DFT results

formula & space group & system & theory & H adsorption energy with the functional used in this calculation [eV] \\
\hline
Y$_2$NiCu & Fm-3m & (1 1 0) surface & r2SCAN meta-GGA & -0.84 \\